{"formula": "monoclinic ZrVSe₄", "sg": "P2/m", "case": "selenium-site arsenic (As_Se) (next to 1 V and 2 Zr), with 25% arsenic", "xc": "PBEsol+DMFT", "largest lasting moment of a d shell in the paramagnet [μB]": 0.423, "largest instantaneous moment of a d shell [μB]": 1.883}
{"formula": "orthorhombic HfCrAl₄ (001)", "sg": "Pmma", "case": "19.7 Å thick", "xc": "PBEsol+DMFT", "largest lasting moment of a d shell in the paramagnet [μB]": 3.290, "largest instantaneous moment of a d shell [μB]": 3.567}
{"formula": "trigonal Fe₅Co (112̄0)", "sg": "P3̄m1", "case": "4.0 Å thick", "xc": "PBEsol+DMFT", "largest lasting moment of a d shell in the paramagnet [μB]": 2.289, "largest instantaneous moment of a d shell [μB]": 2.617}
{"formula": "LiTaCoAl", "sg": "F-43m", "xc": "PBEsol+DMFT", "largest lasting moment of a d shell in the paramagnet [μB]": 0.000, "largest instantaneous moment of a d shell [μB]": 1.327}
{"formula": "SrMnSb2", "sg": "P4/nmm", "case": "Sn substituting for Sb (8-fold site), 1 in 16", "xc": "PBEsol+DMFT", "remark": "not the ground state", "largest lasting moment of a d shell in the paramagnet [μB]": 3.949, "largest instantaneous moment of a d shell [μB]": 4.028}
{"formula": "orthorhombic Ba₂WO₅", "sg": "Pnma", "case": "tungsten-site iron (Fe_W), 1/4 substitution", "xc": "PBEsol+DMFT", "largest lasting moment of a d shell in the paramagnet [μB]": 2.438, "largest instantaneous moment of a d shell [μB]": 2.823}
{"formula": "D019 Fe₃Ge", "xc": "PBEsol+DMFT", "largest lasting moment of a d shell in the paramagnet [μB]": 1.321, "largest instantaneous moment of a d shell [μB]": 2.113, "mass enhancement of the quasiparticles": 3.309}
{"formula": "CuSO3", "sg": "C2/m", "xc": "PBEsol+DMFT", "largest lasting moment of a d shell in the paramagnet [μB]": 0.866, "largest instantaneous moment of a d shell [μB]": 0.946}